Computed values

Compound  Space group  Method  Remark  Electronic density of states near the Fermi level (within about 0.2 eV) [states/eV per atom]
Nb2TiCN2  P3m1, No. 156  r2SCAN  doubtful: the cells may be in different spin or electronic states, so their differences needn't come from the stated change  0.439